Simulation summary

At the DFT-r2SCAN level, bismuth antimonate in Cm shows a mean distance d_avg of the 6 nearest atoms from the Sb site of 1.979 Å.
According to DFT-r2SCAN, aluminium antimonate in P2/c has a mean distance d_avg of the 6 nearest atoms from the Sb site of 1.994 Å.
According to DFT-r2SCAN, Sc2InAl3Sb6 in Pm has a mean distance d_avg of the 6 nearest atoms from the Sb site of 2.986 Å.